Simulation summary

## monoclinic strontium calcium magnesium oxide SrCa4MgO6 [C2/m]
hybrid DFT (HSE06) results
average bond length from Ca to its 6 closest atoms: 2.398 Å
average bond length from Mg to its 6 closest atoms: 2.291 Å

## monoclinic BaCaB4F16 [C2/m]
r2SCAN+rVV10 results
average bond length from Ca to its 6 closest atoms: 2.396 Å
average bond length from Ba to its 6 closest atoms: 2.654 Å

## monoclinic strontium calcium magnesium oxide SrCaMg4O6 [C2]
hybrid DFT (HSE06) results
average bond length from Ca to its 6 closest atoms: 2.329 Å
average bond length from Mg to its 6 closest atoms: 2.217 Å

## triclinic strontium calcium gallium phosphide Sr2CaGa2P4 [P1]
hybrid DFT (HSE06) results
average bond length from Ca to its 6 closest atoms: 3.051 Å

## monoclinic calcium niobium oxide Ca5NbO6 [C2/m]
DFT (r2SCAN) results
average bond length from Ca to its 6 closest atoms: 2.379 Å

## monoclinic calcium vanadium oxide Ca3V2O8 [C2/m]
hybrid DFT (HSE06) results
average bond length from Ca to its 6 closest atoms: 2.440 Å

## Ca2ScAgTe4 [P2/m]
hybrid DFT (HSE06) results
average bond length from Ca to its 6 closest atoms: 3.170 Å

## monoclinic calcium cobalt oxide Ca2Co3O8 [C2/m]
DFT (r2SCAN) results
average bond length from Ca to its 6 closest atoms: 2.326 Å

## monoclinic calcium nickel oxide Ca2Ni3O8 [C2/m]
hybrid DFT (HSE06) results
average bond length from Ca to its 6 closest atoms: 2.327 Å